Simulation summary

When the initial uptake of HfCl4 after the inhibitor diethyl disulfide (100 Pa; a full layer wherever it stays) on bare Ru(0001) versus amorphous HfO2 with 6.7 OH per nm² (precursor at 10 Pa) is calculated with transition-state theory on optB88-vdW//r2SCAN+rVV10 (no better than guessing on published processes) (remark: r2SCAN+rVV10 missed its lab check on sticking probabilities; first steps on ideal surfaces, not a film's selectivity; one patch of a glass that a learned potential made; the limits are for a further step that takes 1 s or no time; this approach missed its lab check on selectivity; uptake on HfO2 may be too high; uptake on Ru(0001) is rough), the lower bound on log10 of the ratio of uptake rates, Ru(0001) to HfO2, at 250 °C is -7.4, the lower bound on log10 of the ratio of uptake rates, Ru(0001) to HfO2, at 350 °C is -8.9, the upper limit of the common logarithm of the uptake rate on Ru(0001) divided by that on HfO2, 250 °C is -5.7 and the upper limit of the common logarithm of the uptake rate on Ru(0001) divided by that on HfO2, 350 °C is -5.5.